Calculated properties

Q: What does DFT (LDA) give for Pb$_3$O$_4$ (P2$_1$/c)?
A: The lowest ω$_{opt}$(Γ) (< 0 if imaginary) is 51.50 1/cm.

Task: estimate the PET-OMat-S (machine-learned potential) result for PtCoO$_2$ (R-3m) (-1.5% (10-10) biaxial strain).
Answer: lowest ω$_{opt}$(Γ) (< 0 if imaginary) 157.6 1/cm

Q: What does r²SCAN+rVV10 give for Pb$_2$Sn$_2$S$_3$Se (R-3m) (uniaxial strain ε = -3% along [0001])?
A: The strain energy per atom is 3.802 meV/atom and the axial stress under uniaxial loading (tensile positive) is -1.516 GPa.

Q: What does MACE-MPA-0 (machine-learned potential) give for Ca$_2$AlAsO$_6$ (Fm-3m)?
A: The bulk modulus K is 163 GPa.

Task: estimate the LAK result for LaScTa₂O₈ (#5).
Answer: calculated direct band gap 4.480 eV

Q: What does DFT (LDA) give for MgTiNi$_2$ (Fm-3m) (constrained to the MgZrNi$_2$ lattice)?
A: The DOS within ~0.2 eV of E$_F$ is 0.866 states/eV per atom, the average Fermi velocity is 3.728 10⁵ m/s and the largest on-site spin moment is 0.000 μ_B.

Task: estimate the HISS result for Li$_2$Ga$_2$S$_3$Se (C2).
Answer: bulk modulus K 49 GPa

Q: What does DFT-r2SCAN give for AlAu (Cm)?
A: The DOS within ~0.2 eV of E$_F$ is 0.259 states/eV per atom, the isotropically averaged Drude plasma energy is 5.909 eV and the bulk resistivity × MFP, directional mean is 13.97 10⁻¹⁶ Ω m².